Sn3Ca2O8 (R-3m) by r2SCAN meta-GGA => electronic permittivity by r2SCAN 3.43